[HSE06] body-centered tetragonal In (remark: not checked against measurements): product ρλ of resistivity and mean free path (constant mean free path, along a) = 7.45 ×10⁻¹⁶ Ω m², product ρλ of resistivity and mean free path (constant mean free path, along c) = 7.12 ×10⁻¹⁶ Ω m², product ρλ of resistivity and mean free path (constant mean free path, averaged over directions) = 7.34 ×10⁻¹⁶ Ω m²
[LAK] La2Te5 (No. 63), r²SCAN meta-GGA geometry, axes labelled b, c, a from longest to shortest (remark: without dispersion, so weakly bound layers or chains may lie too far apart): product ρλ of resistivity and mean free path (constant mean free path, along a) = 16.7 ×10⁻¹⁶ Ω m², product ρλ of resistivity and mean free path (constant mean free path, along b) = 214000 ×10⁻¹⁶ Ω m², product ρλ of resistivity and mean free path (constant mean free path, along c) = 16.7 ×10⁻¹⁶ Ω m², product ρλ of resistivity and mean free path (constant mean free path, from the conductivity's mean over directions) = 25.1 ×10⁻¹⁶ Ω m²